DFT results

[HSE06 ΔSCF on r²SCAN geometries] InGaZnO4 (amorphous, quench rate = 270 K/ps), O atom (neighbours Ga at 1.80 Å (which has 4 O), Ga at 1.91 Å (5 O), In at 2.18 Å (5 O); 1.93 Å from the defect) at an O vacancy (charge +2; the missing O was bonded to 1 In, 2 Ga and 1 Zn; nearest metals Ga at 2.1 Å, In at 2.2 Å, Ga at 2.3 Å, Zn at 2.4 Å and Ga at 3.6 Å) (remark: not checked against measurements; a learned potential made the glass; without the cell's charged background, about 0.2 eV higher per unit of positive charge): O 1s BE shift vs. mean O BE of the defect-free film = 1.06 eV